Simulation summary

Crystal & Space group & System & Theory & Remark & Result & measured \\
\hline
rhombohedral KTiS$_{2}$ & R-3m & (11-20) in-plane biaxial strain of -1.5% & DFT-PBE & - & net spin moment 0.23 μ_B/atom & - \\
rhombohedral NbMoN$_{2}$ & R-3m & - & PET-OMAD-S (machine-learned potential) & doubtful: it relaxed to a cell whose proportions differ from the given one's by over 8%; without LO-TO splitting & ω$_{max}$(Γ) 553 cm^-1 & - \\
tetragonal CaNi$_{2}$Si$_{2}$ & I4/mmm & - & DFT-PBEsol & - & minimum optical phonon frequency ω$_{min}$ at the Γ point (imaginary modes negative) 141.9 cm^-1 & - \\
ordered InTe$_{0.25}$Se$_{0.25}$S$_{0.5}$ & - & two-dimensional structure, +1% in-plane uniaxial strain perpendicular to the shortest lattice vector & DFT-PBEsol & - & effective mass of electrons 0.20 m₀ & - \\
tetragonal KFe$_{2}$Sb$_{2}$ & I4/mmm & - & SCAN & doubtful & density of states within about 0.2 eV of the Fermi energy 0.405 states/eV per atom & - \\
orthorhombic ordered Ge$_{0.3}$Si$_{0.7}$ & Imm2 & (001) in-plane biaxial strain of -1.5% & rVV10 & - & hole effective mass (harmonic mean over directions) 0.180 m₀ & - \\
WMoO5 & Amm2 & -0.5% biaxial strain in the (100) plane & DFT-PBE & - & maximum first-shell bond length around molybdenum 2.201 Å; strain perpendicular to the (100) plane 0.061 % & - \\
V2S3Te & P3m1 & on the lattice of Mo2S3Te & r²SCAN+rVV10 & - & density of states within about 0.2 eV of the Fermi energy 0.322 states/eV per atom; spin polarisation of the electronic states near the Fermi level -73.96 %; largest single-site spin moment (m$_{max}$) 0.997 Bohr magnetons & - \\
SrCdHf2O6 & Fm-3m & - & DFT-PBEsol & - & G$_{H}$ 89.53 GPa; isotropic Young's modulus in the Voigt–Reuss–Hill (VRH) scheme 230.0 GPa; c$_{11}$ 368.1 GPa; c$_{12}$ 82.87 GPa; c$_{44}$ 64.96 GPa; Hill-averaged Poisson ratio 0.284 & - \\
rhombohedral Hg$_{4}$Sb & R-3m & - & AM05 & - & calculated band gap E$_{g}$ 0.00 eV & - \\
YIn4N5 & I4/mmm & - & DFT-r2SCAN & - & enthalpy of formation -0.33 eV/atom & - \\
monoclinic W$_{3}$Hf$_{2}$Si$_{10}$ & C2/m & - & DFT-r2SCAN & - & density of states within about 0.4 eV of the Fermi energy 0.245 states/eV per atom & - \\
Na2LaYO4 & C2/m & -2% uniaxial strain along [100] & HSE06@PBE & - & calculated E$_{g}$^dir 5.779 eV & - \\
cubic BaZrO3 & Pm-3m & - & DFT-PBE & - & enthalpy of formation -3.29 eV/atom & formation enthalpy = -1779.5 kJ/mol (298 K) \\
monoclinic ZrTi$_{2}$CrC$_{4}$ & C2/m & (001) in-plane biaxial strain of +1% & DFT-PBEsol & - & maximum first-shell bond length around titanium 2.208 Å; strain perpendicular to the (001) plane -0.578 % & - \\
tetragonal Pt$_{2}$LaZn & P4/mmm & - & DFT-PBEsol & - & enthalpy of formation -0.66 eV/atom & - \\